Computed values

compound & space group & theory & formation enthalpy [eV/atom] & experiment \\
\hline
lithium nickel nitride Li₅Ni₂N₃ & C2/m & r2SCAN & -0.32 & - \\
MgZr₂OsCu₂ intermetallic & P3̄m1 & r2SCAN & -0.27 & - \\
VMoRe₂ intermetallic & Fm3̄m & r2SCAN & -0.18 & - \\
magnesium iodide MgI₂ & Fd3̄m & r²SCAN+rVV10 & -1.22 & MgI2 (P-3m1): formation enthalpy -86 kcal/mol (298 K) \\
KLiSi₂O₅ & P2₁ & PBE & -2.58 & - \\
lithium lanthanum nickel oxide LiLa₂NiO₆ & R3̄ & r²SCAN+U & -2.50 & - \\
VRuPd₂ intermetallic & P4/mmm & r2SCAN & -0.20 & - \\
Tl₂WO₂F₄ & C2 & r²SCAN+rVV10 & -2.38 & - \\
LiMgNi2O4 & Imma & PBE & -1.45 & - \\
manganese iron cobalt germanide Mn₄FeCo₁₀Ge₅ & I4/m & r2SCAN & -0.27 & - \\
LuPb₃ intermetallic & Pmmn & r2SCAN & -0.19 & - \\
lithium vanadium oxide Li₃V₂O₅ & P1̄ & r²SCAN+U & -2.46 & - \\
cerium mercury fluoride CeHgF₆ & Pmn2₁ & r2SCAN & -3.10 & - \\
double perovskite LiLa₂VO₆ & - & PBE & -2.87 & - \\
Sc₅OsPb₃ intermetallic & P6₃/mcm & r2SCAN & -0.54 & - \\
lithium magnesium manganese oxide LiMg₂MnO₄ & C2/c & r²SCAN+U & -2.54 & - \\
SrAgSeF & P4/nmm & r²SCAN+rVV10 & -2.29 & - \\
hexagonal FeInO₃ & P6₃/mmc & r²SCAN+rVV10 & -1.81 & - \\
nickel iridium boride NiIrB & Fdd2 & r2SCAN & -0.22 & - \\
NaAlSiO₄ & P6̄ & r2SCAN & -2.79 & NaAlSiO4 (nepheline, P63): formation enthalpy -3.1014 eV/atom (298 K) \\
γ-Na₂MoO₄ & - & r2SCAN & -2.20 & Na2MoO4 (cubic, Fd-3m): formation enthalpy -1534.3 kJ/mol (298 K) \\
thallium zirconium fluoride Tl₂ZrF₆ & Fm3̄m & r²SCAN+rVV10 & -3.09 & - \\
GaOCl & Pca21 & r²SCAN+D4 & -1.79 & - \\
Ga(OH)F₂ & P1 & r²SCAN+rVV10 & -2.27 & - \\